Computed values

interface between Nb3Os and AlGaSb2(110); r²SCAN with HSE06 band edges (remark: this method failed its lab check); electron barrier 0.44 eV; hole barrier 0.41 eV
Fd-3m C(110) on P-1 In4Sn3O12(001); r²SCAN+rVV10 with HSE06 band edges; valence offset (film less substrate) 1.33 eV; conduction offset (film less substrate) 3.85 eV
P4/mmm NbRu(111) on R-3m KHoS2(10-14); r²SCAN+rVV10 (remark: this method failed a lab check: work of separation); work of separation 1.79 J/m²
PdAs2(111) (Pa-3)/SrF2(111) (Fm-3m); r²SCAN+rVV10 with HSE06 band edges (remark: this method failed a lab check: a barrier's change between two metals on one substrate); electron barrier 3.06 eV; hole barrier 6.01 eV